## reactant complex of the gas-phase abstraction SiH(N(CH3)2)3 + Br → SiH(N(CH2)(CH3))(N(CH3)2)2 + HBr, doublet
PW6B95-D3(BJ)//ωB97X-D3(BJ) results
remark: not checked against measurements
ΔH(298 K) relative to separated reactants: -64.4 kJ/mol

## TaH3Cl2···BH2CH3 product complex formed by gas-phase ligand exchange between TaH2(CH3)Cl2 and BH3, singlet
r²SCAN-D4//ωB97X-D3(BJ) results
remark: not checked against measurements
ΔH(298 K) relative to separated reactants: -210.8 kJ/mol

## ReClF5···TiCl3F product complex formed by gas-phase ligand exchange between ReF6 and TiCl4, doublet
r²SCAN-D4//ωB97X-D3(BJ) results
remark: not checked against measurements; strong spin-orbit coupling is left out
ΔH(298 K) relative to separated reactants: -26.7 kJ/mol

## product complex of the gas-phase ligand exchange Ni(acac)2 + AlH(CH3)2 → NiH(acac) + Al(acac)(CH3)2, triplet; acac: acetylacetonate
PW6B95-D3(BJ)//ωB97X-D3(BJ) results
remark: not checked against measurements; a ground state's spin is unsure
ΔH(298 K) relative to separated reactants: -153.6 kJ/mol

## the reactant complex of the gas-phase abstraction WO2Cl2 + SiCl3 → WO2Cl + SiCl4, doublet
PBE0-D3(BJ)//ωB97X-D3(BJ) results
remark: not checked against measurements; strong spin-orbit coupling is left out
ΔH(298 K) relative to separated reactants: -14.3 kJ/mol

## product complex of the gas-phase ligand exchange Ru(CH2CHCH2)2(cod) + Si2H6 → RuH(CH2CHCH2)(cod) + CH2CHCH2SiH2SiH3, singlet; cod: 1,5-cyclooctadiene
PW6B95-D3(BJ)//ωB97X-D3(BJ) results
remark: not checked against measurements
ΔH(298 K) relative to separated reactants: -24.3 kJ/mol